DFT results

According to SOGGA, rhombohedral CaCoCu2 in R3m has a computed E_g of 0.00 eV.

According to optB88-vdW, tetragonal SrMgAsBr in P4/nmm has a hole effective mass m_h* harmonically averaged over directions of 1.117 m_e.

At the rev-vdW-DF2+SOC level, tetragonal Sr2K2NiO2Se2 in I4/mmm shows a computed E_g of 0.00 eV.

At the PBEsol level, hexagonal CaLuS2 in P6_3/mmc shows an elastic constant C33 of 148.9 GPa, an elastic constant C44 of 57.91 GPa, a ν_H of 0.237, a v_L (polycrystal) of 5.120 km s⁻¹, an isotropic aggregate V_S of 3.007 km s⁻¹ and a Debye characteristic temperature from elastic data of 363.4 K.

At the r²SCAN+D3(BJ) level, ZrTaSnS6 in P3m1 (remark: without LO-TO splitting) shows a maximum zone-center phonon frequency (no LO-TO splitting) of 377 1/cm.

At the HSE06 level, L12 Pt3In in Pm-3m (+3.6% [001] uniaxial strain) shows a computed E_g of 0.00 eV. In the lab, unstrained Pt3In (Cu3Au type, Pm-3m) shows a band gap of 0 eV (a metal, no gap).

At the rigid-ion Morse (force field) level, MgSiO3 post-perovskite in Cmcm (+1% [010] uniaxial strain) shows a strain energy E_s of 0.933 meV atom⁻¹ and a uniaxial normal stress (compression negative) of 3.403 GPa.

At the LDA level, Ti3Mo2Zn in Cmmm (remark: doubtful: it includes the strain energy of another functional's geometry) shows an enthalpy of formation of -0.17 eV/atom.

According to evGW@r²SCAN, hexagonal Y2O3 in P-3m1 has a computed E_g^dir of 6.878 eV. Measurements on Y2O3 (Ia-3) find a band gap of 5.6 eV (approximate).

According to PET-OMAD-S (machine-learned potential), Pt2Mo-type MoNi2 has a Hill-averaged shear modulus G_H of 109.3 GPa, a VRH Young's modulus of 284.8 GPa, a ν_H of 0.303, a v_L (polycrystal) of 6.242 km s⁻¹, an isotropic aggregate V_S of 3.318 km s⁻¹ and a Debye characteristic temperature from elastic data of 483.6 K.

According to LAK, trigonal As3GaN4 in P3m1 has a density of electronic states g(E) within roughly 0.2 eV on either side of the Fermi level of 0.129 states/eV per atom.

At the PBEsol level, rhombohedral Hf2IrCo3 in R-3m (remark: doubtful: it relaxed to a cell whose proportions differ from the given one's by over 8%) shows an average volume per atom of 13.8 Å^3/atom.

At the PBEsol level, tetragonal Mg3BN3 in P4/mmm (external pressure of 10 GPa) shows a ν_H of 0.384.

According to PBEsol, orthorhombic Pd4Cu2InSn in Cmmm has a bulk modulus K of 166 GPa.

According to PBEsol, B2 RuGa has a bulk modulus K of 227 GPa.

At the r²SCAN level, Ti3Ir2Ga3 in P-62m (on the lattice of Ti3Co2Ga3) shows a mean nearest-neighbour distance of 2.558 Å and an Ir-site bond length averaged over the 9 nearest neighbours of 2.554 Å.